DFT results

## zinc-blende AlAs (F-43m), +0.75% uniaxial strain along [111]
GFN1-xTB (tight binding) results
wavenumber of the lowest-lying optical phonon at the Brillouin zone centre (negative if imaginary): 334.0 cm⁻¹

## trigonal Ge2SbGaS5 (P3m1)
LDA results
wavenumber of the lowest-lying optical phonon at the Brillouin zone centre (negative if imaginary): -46.88 cm⁻¹